compound, symmetry, method, remark, result
rhombohedral NaAc3CdO6, R3m, DFT-r2SCAN, -, bulk modulus 94 GPa
trigonal TmCu3I3Br3, P-31m, DFT-HSE06, 4f levels left out, computed minimum direct band gap 3.10 eV; computed band gap with SOC 2.57 eV
orthorhombic Ba5Hf3C2O10, Pmma, DFT-r2SCAN, -, bulk modulus 94 GPa
monoclinic CaYGaGeO6, Pc, r²SCAN+rVV10, -, bulk modulus 202 GPa
Sc5Ti2B8C2H2, R-3m, DFT-r2SCAN, -, average surface energy of the equilibrium crystal shape 1.04 J/m^2; relative area of the most exposed facet family in the Wulff construction 70 %; flatness of the equilibrium crystal shape 4.78; elongation of the Wulff shape 1; sphericity of the equilibrium crystal shape 0.62; E_f of a 5 nm nanoparticle -0.754 eV atom⁻¹
monoclinic Ag15CuBe8Ge8O32, C2, DFT-HSE06, -, computed bandgap energy 1.62 eV
trigonal Zr5Tl4C4, P-3m1, DFT-r2SCAN, -, V/N 18.6 Å³/atom
tetragonal Mg27Cd8SiTe36(111) surface, P-4m2, DFT-r2SCAN, perhaps lowered by a distortion, E_surf 0.45 J/m^2
rhombohedral Ni21Pd7B, R-3, DFT-r2SCAN, -, V/N 11.6 Å³/atom
monoclinic InTe2Se, P2_1/m, DFT-HSE06, -, computed bandgap energy 0.00 eV
Pb2ZrO4, P42/mbc, DFT-r2SCAN, -, net magnetization 0.00 Bohr magnetons per atom
monoclinic Ag15In8Ga8MoTe16Se16, P2, r²SCAN+rVV10, the magnetic order is undecided, largest local moment 2.86 μ_B; net magnetization 0.00 T; energetic preference for ferromagnetism over the lowest-lying alternative ordering -3 meV per magnetic atom